DFT results

Calculations on a 2D form of SbNbSe4 [C2/m] (2-layer) with r2SCAN+D3(BJ) (remark: doubtful: the cells may differ in a second way, such as a distortion that only some of them made, so their differences needn't come from the stated change) yield a density of states within about 0.2 eV of the Fermi energy of 0.168 states/eV per atom.
With sX-LDA, we obtain for the (11-20) surface of SrCaNF [R3m] (9.0 Å film) a CBM depth below vacuum of 1.98 eV.
With BEEF-vdW, we obtain for the (110) surface of Au5Ga2Ge2 [C2/m] (10.5 Å film) a density of states within about 0.2 eV of the Fermi energy of 0.355 states/eV per atom.
Calculations on a (11-20) slab of Pt2AuCu [P6_3/mmc] (film 6.9 angstroms in thickness) with HSE06 (remark: doubtful) yield a density of states within about 0.2 eV of the Fermi energy of 0.271 states/eV per atom.
With HSE06, we obtain for RhAsP [P2_1/c] a calculated E_g of 1.01 eV.
Calculations on the (100) surface of Fr4OCl2 [I4/mmm] (11.6 Å film) with PBEsol yield a CBM depth below vacuum of 1.49 eV.
Calculations on Mn substituting for Co (site 4 of 4) in RuCo2Cu [R3m] (25% Mn) with r2SCAN yield a unit-cell edge length a of 2.604 angstrom, a cell parameter along the c axis of 50.13 angstrom, an average distance from the dopant site to its 12 nearest neighbors of 2.609 angstrom and a relative change in volume per atom of 2.441 %.
With PBEsol, we obtain for a (100) slab of HfZrNb2Si2 [I4mm] (film 3.8 angstroms in thickness) an E_vac − E_F of 3.96 eV.
Calculations on a (11-20) slab of W4C3 [R-3m] (film 7.5 angstroms in thickness) with PBEsol yield a density of states within about 0.2 eV of the Fermi energy of 0.514 states/eV per atom.
Calculations on Hf2Co2Zn [Immm] with PET-OMat-S (machine-learned potential) yield a mean atomic volume of 15.5 A^3/atom.
Calculations on a (11-20) slab of La2CoNiO6 [R-3] (film 5.4 angstroms in thickness) with PBEsol yield a density of states within about 0.2 eV of the Fermi energy of 0.527 states/eV per atom, a DOS spin polarization near E_F of -67.73 % and a maximum local spin moment of 1.782 μ_B.
With r2SCAN, we obtain for a (110) slab of AuO [P2_1/c] (film 7.8 angstroms in thickness) a calculated E_g of 0.00 eV.